[r2SCAN meta-GGA] MgLaCo2P2 in P-3m1, no. 164 (remark: without LO-TO splitting): ω_max(Γ) = 401 cm^-1